Calculated properties

Mg2Zn5O7 [Cm], -1.2% biaxial strain in the (001) plane
functional: PBEsol
CBM effective mass: 0.21 m0

ordered Hf0.25Zr0.25Ti0.5O2 [P-4m2], under biaxial strain of -1.6% in the (110) plane
functional: HSEsol
calculated direct band gap: 3.785 eV

CsCrP2Se7 [C2]
functional: PBEsol
net spin moment: 0.27 μB/atom

TaPt3SSe7 [P3m1]
functional: rev-vdW-DF2
formation energy: -0.49 eV per atom

NbPtSe2Te2 [Pm]
functional: SevenNet-0 (machine-learned potential)
remark: doubtful: it includes the strain energy of another functional's geometry
formation energy: -0.46 eV per atom

ordered W0.75Mo0.25O3 [P4], under biaxial strain of -1.2% in the (100) plane
functional: PBEsol
remark: doubtful
directionally averaged hole effective mass (harmonic mean): 1.784 m0

YSn3 intermetallic [Fm-3m], fixed YCd3 cell
functional: WC
density of states within about 0.2 eV of the Fermi energy: 0.738 states/eV per atom

Pb2CoHgO4 (lead cobalt mercury oxide) [P4/mmm]
functional: rVV10
net spin moment: 0.20 μB/atom

Cd2MnZnSe4 (cadmium manganese zinc selenide) [Cm], fixed Cd2MnZnS4 cell
functional: PBE
net spin moment: 0.62 μB/atom

TiGe (titanium germanide) [F-43m]
functional: MS2
atomic volume: 24.6 Å³/atom

rock-salt PbSe [Fm-3m], at p = 1 GPa
functional: LDA
calculated electronic band gap: 0.21 eV
measured: PbSe (rocksalt, Fm-3m) at ambient pressure: band gap 0.26 eV (direct)

ordered Sn0.7Si0.3 [R3m]
functional: PBEsol
ρ: 5.072 g/cm^3
average distance from each atom to its closest neighbor: 2.625 angstrom
lattice parameter a: 4.387 angstrom
unit cell dimension c: 53.94 angstrom
average Sn-site bond length (4 nearest neighbors): 2.732 angstrom